Simulation summary

anti-rutile dititanium nitride
functional: rev-vdW-DF2
theoretical band gap: 0.0 eV

CIN (R3m), at a pressure of 1 GPa
functional: rVV10
theoretical band gap: 3.9 eV

NiZrF6 (R-3)
functional: PBEsol+DMFT
theoretical band gap: 6.2 eV

MgCaTe2 (P4/mmm)
functional: PBEsol+D3(BJ)
theoretical band gap: 0.2 eV

orthorhombic tin monosulfide (Pnma), -3.6% (010) biaxial strain
functional: optB88-vdW
theoretical band gap: 1.0 eV
observed: unstrained SnS (orthorhombic, Pnma): band gap 1.1 eV (approximate)

lanthanum nitride (LaN) (P6_3/mmc)
functional: HSE06
theoretical band gap: 0.6 eV

Hf2Zr4TiVN4 (Imm2)
functional: N12
theoretical band gap: 0.0 eV

1T-hafnium disulfide, uniaxially strained by -3% along [11-20]
functional: HSE06+D3(BJ)
theoretical band gap: 1.6 eV
observed: unstrained HfS2 (P-3m1): band gap 1.9 eV